| Crystal | Symmetry | System | Method | Result |
|---|---|---|---|---|
| MoPt2 | Immm | -1.6% biaxial strain in the (100) plane | DFT (r2SCAN) | maximum first-shell Mo–neighbour separation r$_{max}$ 2.798 Å; out-of-plane strain ε$_{⊥}$ for the (100) orientation 1.390 % |
| MoHfGe | Pnma, orthorhombic | - | DFT (r2SCAN) | maximum first-shell Mo–neighbour separation r$_{max}$ 2.748 Å |
| CrMo$_{3}$ | Immm, orthorhombic | +2% biaxial strain in the (001) plane | DFT (r2SCAN) | maximum first-shell Mo–neighbour separation r$_{max}$ 2.727 Å; out-of-plane strain ε$_{⊥}$ for the (001) orientation -1.901 % |